Simulation summary

When the (100) surface of Sc2Al3Ge2 [C2/m] (4.8 Å film) is calculated with HSE (remark: doubtful: it includes the strain energy of another functional's geometry), the surface energy is 1.2 J/m2.
When Ta2Mo3 (001) [#123] (8.0 Å thick) is calculated with r2SCAN+SOC (remark: doubtful: it includes the strain energy of another functional's geometry), the surface energy is 3.9 J/m2.
We ran HSE on Pt4Ag5 (100) [#139] (8.5 Å thick) (remark: doubtful: it includes the strain energy of another functional's geometry) and found that its surface energy is 1.3 J/m2.
We ran r²SCAN on MnFe3Co (110) [#44] (6.0 Å thick) (remark: doubtful: it includes the strain energy of another functional's geometry) and found that its surface energy is 2.1 J/m2.
We ran MACE-MPA-0 (machine-learned potential) on the (10-10) surface of Al2O3 [P63/mmc] (5.2 Å film) and found that its surface energy is 1.1 J/m2. Experimentally, Al2O3 (phase not stated) has a mean surface energy of 0.905 J/m² (face).
When the (10-10) surface of Y6GaAs2 [P-62m] (20.3 Å film) is calculated with r²SCAN, the surface energy is 0.7 J/m2.
When Bi5Sb7 (010) [#8] (13.2 Å thick) is calculated with PBEsol+D3(BJ) (remark: doubtful: it includes the strain energy of another functional's geometry), the surface energy is 0.8 J/m2.
We ran HISS+SOC on CdSbO2Cl (010) [#11] (10.0 Å thick) (remark: doubtful: it includes the strain energy of another functional's geometry) and found that its surface energy is 0.5 J/m2.
When Sc2ZrPd (110) [#123] (4.6 Å thick) is calculated with SevenNet-0 (machine-learned potential), the surface energy is 1.2 J/m2.
When BaPtAuBiSb (100) [#11] (9.8 Å thick) is calculated with r²SCAN, the surface energy is 0.6 J/m2.
We ran SevenNet-0 (machine-learned potential) on Ni6SnSe2 (100) [#107] (3.6 Å thick) and found that its surface energy is 0.9 J/m2.
When Hf2Ni4ZnAl (11-20) [#164] (10.1 Å thick) is calculated with GAM (remark: doubtful: it includes the strain energy of another functional's geometry), the surface energy is 2.1 J/m2.